We ran PBE on Pd1 Rh1 Sn1 Ti1 [F$\bar{4}$3m] (pressurized to 15 GPa) and found that its DOS near E$_{F}$ (about ±0.2 eV) is 0.853 states/eV per atom and its Fermi-surface average of v$_{F}$ is 2.540 10⁵ m/s.